Calculations on AgHgSbS3 (Cc) with DFT-LDA yield a formation energy from the elements of -0.25 eV/atom.
With DFT-LDA, we obtain for BiSbSe3 (R3m) a formation energy from the elements of -0.28 eV/atom.
Calculations on MoTaSTe3 (P3m1) with r²SCAN+rVV10 (remark: doubtful: it includes the strain energy of another functional's geometry) yield a formation energy from the elements of -0.53 eV/atom.
With DFT (PBEsol), we obtain for NaInFe4O8 (F-43m) (remark: not the ground state) a formation energy from the elements of -1.26 eV/atom.
Calculations on In2Al4NP5 (Cm) with PET-OMat-S (machine-learned potential) yield a formation energy from the elements of -0.42 eV/atom.
With DFT-LDA, we obtain for PbSnCSe (P3m1) a formation energy from the elements of 0.57 eV/atom.
With DFT (PBEsol), we obtain for Ni3Fe3Sn2 (P-6m2) a formation energy from the elements of -0.07 eV/atom.
Calculations on NiRuCuAl (F-43m) with MACE-MPA-0 (machine-learned potential) yield a formation energy from the elements of -0.17 eV/atom.